Eu₃SiO₅ (I4/mcm) | DFT (r2SCAN) | magnetic moment per atom: 2.33 Bohr magnetons per atom; vs observed: Eu3SiO5 (P4/ncc): saturation moment per atom = 2.23 μB (0 K)
MnPdAs (F4̄3m) | DFT (PBE) | magnetic moment per atom: 1.36 Bohr magnetons per atom
lithium selenide (P6₃mc) | DFT (r2SCAN) | magnetic moment per atom: 0.00 Bohr magnetons per atom
KBaIr₂Ge₆ (P4mm) | DFT (r2SCAN) | magnetic moment per atom: 0.00 Bohr magnetons per atom
Ba₈Mn₂O₉ (P4̄m2) | DFT (r2SCAN) | magnetic moment per atom: 0.00 Bohr magnetons per atom
Nb9C8S2 (R-3m) | DFT (PBE) | magnetic moment per atom: 0.00 Bohr magnetons per atom
CsCeCuS₃ (Cmcm) | DFT (PBE) | magnetic moment per atom: 0.00 Bohr magnetons per atom
BiPO4 (P21/m) | hybrid DFT (HSE06) | magnetic moment per atom: 0.00 Bohr magnetons per atom
lutetium nickelate (Pnma) | DFT (PBE) | magnetic moment per atom: 0.20 Bohr magnetons per atom
KMnBr3 (I4/mcm) | r2SCAN+U+rVV10 | magnetic moment per atom: 0.00 Bohr magnetons per atom
Th₇Ni₃ (P6₃mc) | DFT (r2SCAN) | magnetic moment per atom: 0.00 Bohr magnetons per atom
EuGa₂H₈ (I4̄) | DFT (r2SCAN) | magnetic moment per atom: 0.64 Bohr magnetons per atom
Sr₂Ca₃Lu₄O₁₁ (C2/m) | DFT (r2SCAN) | magnetic moment per atom: 0.00 Bohr magnetons per atom
Rb2AuI (Fm-3m) | DFT (r2SCAN) | magnetic moment per atom: 0.00 Bohr magnetons per atom
Cs₂GaH₄I (P4/nbm) | DFT (r2SCAN) | magnetic moment per atom: 0.00 Bohr magnetons per atom
TbAlS₃ (R3m) | r2SCAN+rVV10 (remark: 4f moments left out) | magnetic moment per atom: 0.00 Bohr magnetons per atom